First-principles data

YAg3OCl4 (P4/nmm)
functional: r2SCAN
net moment: 0.00 μB/atom

Ta5HfN3 (Cm)
functional: r2SCAN
net moment: 0.00 μB/atom

LaBa2As2Cl (P-3m1)
functional: HSE06
net moment: 0.00 μB/atom

RuThLaNaAsO2Te (P4/nmm)
functional: r2SCAN
net moment: 0.00 μB/atom

PtRuP6 (Pn-3)
functional: r2SCAN+rVV10
net moment: 0.00 μB/atom

Sn4Lu (R-3m)
functional: r2SCAN
net moment: 0.00 μB/atom

Al2ZnMgSb2Te2 (Pmn21)
functional: r2SCAN
net moment: 0.00 μB/atom

AuIr9Zr6Hf4Ge2Sb8 (Cm)
functional: r2SCAN+rVV10
net moment: 0.00 μB/atom

AgMg2GaSe4 (Pmn21)
functional: HSE06+D3
net moment: 0.00 μB/atom

TiNbO3N (Amm2)
functional: r2SCAN+U
net moment: 0.00 μB/atom

BeLiSb (F-43m)
functional: r2SCAN
net moment: 0.00 μB/atom

InSc3O6 (Ibca)
functional: r2SCAN
net moment: 0.00 μB/atom

Sc6LiB8N3 (P-3m1)
functional: r2SCAN
net moment: 0.00 μB/atom

potassium cuprate(III) (Pmmm)
functional: r2SCAN
net moment: 0.00 μB/atom

scandium oxysulfide (P63/mmc)
functional: r2SCAN
net moment: 0.00 μB/atom

stannite Cu2HgSiTe4 (I-42m)
functional: r2SCAN+rVV10
net moment: 0.00 μB/atom

NaCl-type terbium arsenide
functional: r2SCAN
remark: 4f moments left out
net moment: 0.00 μB/atom

epsilon-titanium monoxide
functional: r2SCAN+U
net moment: 0.00 μB/atom

ScSiS (P3m1)
functional: PBEsol
net moment: 0.00 μB/atom

V2TiO6 (Pnnm)
functional: r2SCAN+U
net moment: 0.00 μB/atom

AlZnCu2 (P-3m1)
functional: PBEsol
net moment: 0.00 μB/atom

NbCu3O4 (I-42m)
functional: r2SCAN+U
net moment: 0.00 μB/atom

Pt3CaO6 (Cmmm)
functional: r2SCAN
net moment: 0.00 μB/atom

Ca2Al3O6 (I-43m)
functional: r2SCAN
net moment: 0.00 μB/atom